DFT results

PET-OMAD-S (machine-learned potential) gives AlBP2 in Pmc21 a formation enthalpy of -0.3 eV atom⁻¹.
MACE-MPA-0 (machine-learned potential) gives Al3CoNiPt in P4mm a formation enthalpy of -0.7 eV atom⁻¹.
DFT-LDA gives In4Se3 in R-3m a formation enthalpy of -0.4 eV atom⁻¹.
PET-OMAD-S (machine-learned potential) gives CsIn4Cl5 in I4/m a formation enthalpy of -1.0 eV atom⁻¹.
SevenNet-l3i5 (machine-learned potential) gives FNa3O4 in I4/mmm a formation enthalpy of -1.2 eV atom⁻¹.
DFT-LDA gives Cd3AlB8 in P6/mmm a formation enthalpy of 0.4 eV atom⁻¹.
HSE06 hybrid DFT predicts that Mg6AuGa in I4/mmm (remark: doubtful: it includes the strain energy of another functional's geometry) has a formation enthalpy of -0.2 eV atom⁻¹.
rVV10 gives Cl4GaO4Tl3 in Fmm2 a formation enthalpy of -1.0 eV atom⁻¹.
HSE06 hybrid DFT predicts that Mg2O3Zn in I4/mmm (remark: doubtful: it includes the strain energy of another functional's geometry) has a formation enthalpy of -2.4 eV atom⁻¹.
PET-OMat-S (machine-learned potential) gives As2GaIn4P3 in R3m a formation enthalpy of -0.2 eV atom⁻¹.
AM05 gives Cd5S4Se2Sn in P-3m1 (remark: doubtful: it includes the strain energy of another functional's geometry) a formation enthalpy of -0.5 eV atom⁻¹.
DFT (PBEsol) predicts that Mg3O8SiZn3 in C2/m has a formation enthalpy of -2.2 eV atom⁻¹.